Calculated properties

According to r²SCAN, diffusion of the Co vacancy along the coincidence interface of B20 CoSi(001) with Ti(0001) (surface cell ratio 6:15, misorientation 0°, Ti strain ε1 = 3.4%, ε2 = -0.5%) (remark: this method missed its lab check; an idealized interface; metastable, as the host can rebuild around the defect; the host has moments that may be an artifact; not relaxed in its magnetic state; the saddle's electronic state is unsure; r2SCAN probably overstates its magnetism; the interface was relaxed in a higher electronic state) has a lowest-direction migration energy relative to bulk of -0.82 eV and a migration barrier in the easiest direction minus the bulk's, plus the segregation energy of -1.14 eV. At the HSE level, Ti on Hf's site next to interstitial H in monoclinic HfO2 (space group P21/c) (net spin 1 μB at charge -2 and 2 μB at charge -3) (remark: the pair isn't bound at some charges; such barriers missed their lab check, and real ones can be far lower) shows a classical activation energy for electron capture at charge -2, from the CC diagram of 0.15 eV. According to TASK on r²SCAN geometries, oxygen-doped SiGe (F-43m) with a dopant concentration of 7.3×10²⁰ atoms/cm³ (3.12% of the germanium replaced) (ordered alloy, periodic array of neutral dopants, at the undoped r2SCAN lattice, site symmetry mm2, no spin-orbit coupling) (remark: not checked against measurements) has a shift on doping of the fourth-lowest level into which the valence band edge splits of 0.793 eV and a spectral weight of the fourth-lowest level into which the valence band edge splits of 13 %. At the RPBE//rev-vdW-DF2 level, MoO2(acac)2 on Zn-precovered Mo(110) (14.3 Zn per nm²) (1.75 nm² cell, acac: acetylacetonate) (remark: the same calculation in rev-vdW-DF2 missed its lab check on clean surfaces) shows an adsorption energy ΔE_ads (exothermic negative) of 0.16 eV. At the RPBE//rev-vdW-DF2 level, SiH2Cl2* → SiHCl2* + H* on F-precovered, Si-terminated Mo3Si(110) (14.8 F/nm²) (slab cell with a surface area of 1.35 nm²) (remark: not checked against measurements; the surface itself rearranges; the layer rearranges into a lower form than its reference; it may split as it lands; the layer rearranges into a higher form than its reference, and a lower one may exist; the layer has a lower arrangement that the search missed; may include a further rebuilding of the surface) shows a surface reaction energy ΔE, each adsorbate in its own cell of 1.08 eV. At the r²SCAN ΔSCF on HSE06 geometries level, an Al atom (bonded to 3 N at 1.86 to 1.90 Å and 1 Se at 2.38 Å; bonded to the added Se; 1.0 Å into the Al0.25Ga0.75N from the interface at the metal face (0001) of Al0.25Ga0.75N) at an N dangling bond (backed by two Si and one Al) with Se in place of the N (charge +2; 1.4 Å into the amorphous Si3N4 from the interface at the metal face (0001) of Al0.25Ga0.75N) in a stack of Al0.25Ga0.75N with Si3N4 films on its polar faces (remark: atoms' shifts narrowly missed their lab check; one small model of the interface; includes a wider rearrangement of the stack; its carriers may lie in a trap of the stack's own; a bond of the stack has broken; the frozen core made Al's shifts 12% off in test molecules) shows an Al 2p BE shift vs. the same atom without the defect of 0.37 eV. According to DD-PBE0 on HSE06 geometries, a Ca–Mg defect pair (CaGa–MgGa) in α-gallium(III) nitride (charge 0, spin 1, about C1 symmetry, nucleus: Ca with 4 N at 2.19 to 2.27 Å, part of the defect, 2.23 Å from the atom with the most spin) has a ⁴³Ca nuclear quadrupole coupling constant of -3.03 MHz and an atomic spin population (Voronoi partitioning) of 0.086 electrons. According to rev-vdW-DF2//r²SCAN+rVV10, the reaction GaCl2* + H* → GaCl* + HCl(g) (elimination from an adsorbed fragment; the group's Cl leaves with the other site's H) at two bonded surface atoms (In-H and N-GaCl2) on otherwise bare InN(10-10) (in-plane supercell area 1.61 nm²) (remark: not checked against measurements; the products lie above the transition state; the saddle covers only part of the step; the surface rearranged as it relaxed) has a barrier height of 0.31 eV and an overall activation energy, largest rise from any state to a later one, with desorption included of 1.66 eV. According to transition-state theory with Eckart tunneling on r²SCAN-D4//ωB97X-D3(BJ), the gas-phase conversion of Zn(C2H5)2 to Zn(C2H5)(OOH) via protonolysis by H2O2 with release of C2H6 (remark: the same calculation in ωB97M-V missed its lab check on rates) has a log₁₀[k∞(100 °C)/(cm³ molec⁻¹ s⁻¹)] of -18.9, a log₁₀[k∞(200 °C)/(cm³ molec⁻¹ s⁻¹)] of -18.0, a log₁₀[k∞(300 °C)/(cm³ molec⁻¹ s⁻¹)] of -17.4 and a log₁₀[k∞(400 °C)/(cm³ molec⁻¹ s⁻¹)] of -16.9. At the RPBE level, Y at the coincidence interface of Cu(111) with O-terminated α-quartz SiO2(0001) (one solute atom per 0.66 nm², matched at 4:1 surface cells, rotated by 0°, SiO2 strained by 2.8% and 2.8%) (remark: not checked against measurements; an idealized interface, with no sites tried inside the SiO2; may depend strongly on the coverage) shows a solute binding energy at the most stable site relative to a substitutional site in bulk Cu, negative if bound of -4.68 eV. According to r²SCAN on r²SCAN+rVV10 geometries, an O atom (in a molecule with no bond to the surface; bonded to H and O; accepting an H bond from O) of intact adsorbed H2O2 on hydroxylated α-Al2O3(0001) slab carrying 15.3 bridging OH groups per square nanometer of surface (at a coverage of 0.73/nm²) (remark: less sure, as electrons probably drifted into a level that the hole pulls down) has a Bader charge on O in the core-hole state, including the charge of the hole of -0.40 e and a Bader electron gain ΔN of the adsorbate in response to core ionization (overestimates the transferred charge) of 0.24. According to HSE, a Ga–Si defect pair (GaZr–SiZr) in monoclinic zirconium oxide (space group #14) (charge 0, spin 1/2, about C1 symmetry, nucleus: O with 1 Si at 1.64 Å, 1 Ga at 2.04 Å and 1 Zr at 2.19 Å, 4.25 Å from the atom with the most spin) (remark: a lower, rearranged state exists) has an isotropic ¹⁷O HFCC of -3.52 MHz, an anisotropic part b of the ¹⁷O hyperfine interaction (A∥ = a_iso + 2b) of -3.76 MHz, a ¹⁷O quadrupole coupling constant of 3.22 MHz, an EFG asymmetry parameter η of 0.62, an atomic spin population (Voronoi partitioning) of 0.020 electrons and a l = 0 projected spin population in the atom's PAW sphere of 0.001 electrons.